At the PBEsol level, RuIrAu2 (I-4m2) shows a density of states within about 0.2 eV of the Fermi energy of 1.224 states/eV per atom, a mean magnitude of the group velocity on the Fermi surface of 2.690 10⁵ m/s, a Hill shear modulus of 74.63 GPa, a modulus of elasticity (Hill average) of 204.4 GPa, a C11 of 328.8 GPa and a C12 of 233.4 GPa.

At the DD-RSH-CAM level, Hf2PtS5Se (P3m1) (+2% uniaxial strain along [1-100]) shows a computed VBM–CBM gap of 1.28 eV.

According to PBEsol, Cu2InGaTe4 (I-4) (+2.25% biaxial strain in the (110) plane) has a mean atomic volume of 29.0 Å³ per atom.

According to mBEEF, Ta2WCu (Fm-3m) has a density of states within about 0.2 eV of the Fermi energy of 0.809 states/eV per atom and a mean magnitude of the group velocity on the Fermi surface of 3.612 10⁵ m/s.

According to HSE06, AgCuPS4 (I-4) has a density of states within about 0.2 eV of the Fermi energy of 0.527 states/eV per atom, a Hill shear modulus of 10.56 GPa, a modulus of elasticity (Hill average) of 29.16 GPa, a C11 of 56.86 GPa, a C12 of 32.31 GPa and a C13 of 35.37 GPa.

According to PBEsol, ScInGaAl (Pmmm) has a ΔH_f of -0.42 eV atom⁻¹.

At the r2SCAN+D3(BJ) level, ordered Hf0.25Zr0.75Cl2 (R3m) shows a lowest Γ-point phonon frequency excluding acoustic modes (imaginary reported as negative) of 126.8 cm-1.

According to r2SCAN, MgVO3 (Cmcm) (+1.6% biaxial strain in the (100) plane, other dimensions held) has a lowest Γ-point phonon frequency excluding acoustic modes (imaginary reported as negative) of 108.2 cm-1.

According to LDA, BaIrSiO6 (P312) has a magnetic moment per atom of 0.02 μB per atom.

According to PBEsol, Na3PO4 (I-42m) has a lowest Γ-point phonon frequency excluding acoustic modes (imaginary reported as negative) of 129.2 cm-1.

At the HSE06 level, Nb7Au (P4/mmm) (at 16 GPa) shows a computed VBM–CBM gap of 0.00 eV.

At the HSE06 level, Fe3Ir4Ga (P4/mmm) shows a lowest Γ-point phonon frequency excluding acoustic modes (imaginary reported as negative) of -88.41 cm-1.

At the WC level, V4IrAu (P4/mmm) (remark: doubtful: it includes the strain energy of another functional's geometry) shows a ΔH_f of -0.11 eV atom⁻¹.

According to PBEsol, CoAg5 (P4/mmm) has a ΔH_f of 0.18 eV atom⁻¹.

At the B3LYP level, Cu2ZnSiS2Te2 (C2) (remark: without LO-TO splitting) shows an ω_max(Γ) of 447 cm-1.

According to PBEsol, AuIrS2 (R-3m) (-2% [0001] uniaxial strain) has a computed direct band gap of 1.465 eV.

At the PBEsol level, ZnIn2SnN4 (I-4) (under +6.75% shear between [100] and [001]) (remark: doubtful: differences from other cells or methods may come from unequal k-meshes, smearings or other settings; without LO-TO splitting) shows an ω_max(Γ) of 609 cm-1.

According to r2SCANh, delafossite AgInO2 (R-3m) (under uniaxial strain of +2% in the [11-20] direction, other dimensions fixed) has a computed VBM–CBM gap of 1.42 eV. Experimentally, unstrained AgInO2 (R-3m) has a band gap of 2.0 eV.

According to PBEsol, Al4CN2O (I-42m) has a ΔH_f of -1.36 eV atom⁻¹.

According to LDA, GaN (P4_2/mnm) has a ΔH_f of -0.71 eV atom⁻¹. Experimentally, GaN (P63mc) has a formation enthalpy of -37.7 kcal/mol, or -0.817 eV/atom (standard heat of formation extracted from N2 equilibrium pressure curve, equilibrium N2 pressure).

According to SCAN, MgScAlHfN4 (P2/m) has a hole conductivity effective mass (directional harmonic mean) of 0.612 mₑ.

At the rVV10 level, V3S2 (I4/mmm) (remark: without LO-TO splitting) shows an ω_max(Γ) of 392 cm-1.

According to HSE06, WCo3AlCu (I4/mmm) (remark: doubtful: it relaxed to a cell whose proportions differ from the given one's by over 8%) has a ΔH_f of -0.10 eV atom⁻¹.

According to r2SCAN, pyrite-type SnO2 (under uniaxial strain of +1% in the [111] direction, other dimensions fixed) has a lowest Γ-point phonon frequency excluding acoustic modes (imaginary reported as negative) of 109.6 cm-1.